DFT results

Q: What does r²SCAN give for GdPdSn2 (P4/nmm)?
A: The calculated bandgap energy is 0.00 eV.

Q: What does PBEsol+DMFT give for Co₄PdRu₃ (P6̄m2, no. 187) (remark: not the ground state)?
A: The largest long-lived d-shell local moment in the paramagnetic state is 0.770 μB, the largest instantaneous d-shell magnetic moment is 1.652 μB and the quasiparticle mass renormalization is 1.933.

Task: estimate the HSE06 result for ludlockite PbFe₄As₁₀O₂₂ (+0.5% biaxial strain in the (001) plane) (remark: not the ground state).
Answer: net magnetic moment μ 0.54 μ_B/atom

Q: What does rMS-RPBEl give for AsO (C2/c, no. 15) (at 3 GPa)?
A: The orientationally averaged effective hole mass (harmonic average) is 0.697 m₀.

Q: What does OFR2 give for CrTi₂NbN₄ (C2/m, no. 12) (remark: doubtful: it includes the strain energy of another functional's geometry)?
A: The ΔHf is -1.44 eV per atom.

Q: What does PBEsol+D3(BJ) give for C14H8Se2 (P21/c)?
A: The effective mass of electrons is 2.22 m₀.

Q: What does HSE06 give for HfTiZr₂O₂ (Cm, no. 8) (remark: doubtful: it includes the strain energy of another functional's geometry)?
A: The relative energy vs. the Pm ordering with 46% heteroatomic pairs is -3.998 meV atom⁻¹.

Task: estimate the DD-r2SCANH result for Ba2AlTaO6 (Fm-3m).
Answer: calculated minimum direct band gap 5.962 eV

Q: What does r²SCAN give for YPt₂Ni (P4/mmm, no. 123)?
A: The vL (polycrystal) is 4.396 km s⁻¹, the transverse acoustic velocity vT in polycrystalline form is 2.312 km s⁻¹ and the ΘD (elastic) is 303.6 K.

Task: estimate the r²SCAN result for RhSiS (P2₁/c, no. 14).
Answer: volume per atom 15.6 Å3/atom

Q: What does PET-MAD-S 1.6 (machine-learned potential) give for Ca₂CdAuZn₄ (Pm, no. 6)?
A: The incompressibility is 59 GPa.

Task: estimate the MACE-MPA-0 (machine-learned potential) result for BaHfS₃ (R3̄, no. 148).
Answer: ΔHf -1.79 eV per atom